Calculated properties

| Crystal | Symmetry | Functional | Formation enthalpy [eV atom⁻¹] |
|---|---|---|---|
| tetragonal NbVCrRu | P4mm, tetragonal | r2SCAN | -0.17 |
| GdMoN3 | C2/c | r2SCAN | -1.07 |
| tetragonal Ni2AgGa2 | P4/mbm, tetragonal | r2SCAN | -0.23 |
| monoclinic Ta5W | C2/m, monoclinic | r2SCAN | -0.04 |
| RbKAs3 | Fmmm | r2SCAN+rVV10 | -0.53 |
| cubic CeZn | Pm-3m, cubic | r2SCAN | -0.24 |
| La6RuSb2 | P-62m | r2SCAN+rVV10 | -0.79 |
| ZrTi2Pd4Sb4 | I-42m | r2SCAN | -0.71 |
| LaCo2Zn9 | I41/amd | r2SCAN | -0.20 |
| Cs2AgRuCl6 | Fm-3m | r2SCAN+rVV10 | -1.47 |
| C6H6F4N2O3 | P21 | r2SCAN+rVV10 | -0.83 |
| La2AgCuO2S2 | P-4m2 | r2SCAN | -2.21 |
| Cs2RbMn2Br7 | I4/mmm | r2SCAN+U+rVV10 | -1.68 |
| monoclinic NH4BAsO4F | Cc, monoclinic | r2SCAN+rVV10 | -1.45 |
| cubic TiCoBi | F-43m, cubic | r2SCAN | -0.27 |
| monoclinic CaLaPdSn2 | C2/m, monoclinic | r2SCAN | -0.90 |